We ran DFT-r2SCAN on Co2SiP in P21/c and found that its G-modulus is 140 GPa and its Young's modulus of elasticity is 344 GPa.